DFT results

LDA + Landauer transport run on Σ7(321)[-111] symmetric tilt GB of CsCl-type RuAl with Mn replacing Ru, 1.0 at/nm² of solute (remark: the same calculation in r2SCAN missed its lab check on pure metals' clean boundaries; what a magnetic solute adds depends strongly on the functional; may not be converged) finished: increase in resistance-area product over the clean boundary = -0.010 fΩ m², ASR (area-specific resistance) = 1.06 fΩ m², R̄ = 59.1 %, specific Landauer conductance (per unit area) = 0.5591 ×10¹⁵ S/m²
PBEsol + Landauer transport run on Sn at the Σ9 (221)[1-10] symmetric tilt grain boundary in bcc Mo, substituting for Mo, 3.36 solute atoms per nm² (remark: the same calculation in r2SCAN missed its lab check on pure metals' clean boundaries; may not be converged) finished: increase in resistance-area product over the clean boundary = 0.2 fΩ m², ASR (area-specific resistance) = 1.05 fΩ m², R̄ = 56.4 %, specific Landauer conductance (per unit area) = 0.5394 ×10¹⁵ S/m²
LAK + Landauer transport run on Si at the Σ13(431)[-111] symmetric tilt GB in bcc W, occupying W lattice sites, 3.91 solutes per nm² (remark: the same calculation in r2SCAN missed its lab check on pure metals' clean boundaries; the solute changed the boundary's structure; the functionals differ widely on the added resistance; may not be converged) finished: increase in resistance-area product over the clean boundary = -0.1 fΩ m², ASR (area-specific resistance) = 1.80 fΩ m², R̄ = 56.4 %, specific Landauer conductance (per unit area) = 0.3133 ×10¹⁵ S/m²
PBEsol + Landauer transport run on Mg at the Σ7 (321) symmetric tilt boundary with a [-111] tilt axis in fcc rhodium, occupying Rh lattice sites, 1.23 solutes per nm² (remark: the same calculation in r2SCAN missed its lab check on pure metals' clean boundaries; may not be converged) finished: increase in resistance-area product over the clean boundary = 0.033 fΩ m², ASR (area-specific resistance) = 0.539 fΩ m², R̄ = 55.3 %, specific Landauer conductance (per unit area) = 1.026 ×10¹⁵ S/m²
r2SCAN + Landauer transport run on Ru at the interface of a Σ13 (320)[001] symmetric tilt bicrystal of fcc Cu, occupying Cu lattice sites, 4.34 solutes per nm² (remark: this method missed its lab check on pure metals' clean boundaries; what a magnetic solute adds depends strongly on the functional; the functionals differ on the solute's moment; may not be converged) finished: increase in resistance-area product over the clean boundary = 0.443 fΩ m², ASR (area-specific resistance) = 0.560 fΩ m², R̄ = 39.5 %, specific Landauer conductance (per unit area) = 0.7054 ×10¹⁵ S/m²
LAK + Landauer transport run on Zn at the Σ7 (321) symmetric tilt boundary with a [-111] tilt axis in fcc iridium, occupying Ir lattice sites, 1.21 solutes per nm² (remark: the same calculation in r2SCAN missed its lab check on pure metals' clean boundaries; may not be converged) finished: increase in resistance-area product over the clean boundary = 0.001 fΩ m², ASR (area-specific resistance) = 0.817 fΩ m², R̄ = 61.7 %, specific Landauer conductance (per unit area) = 0.7549 ×10¹⁵ S/m²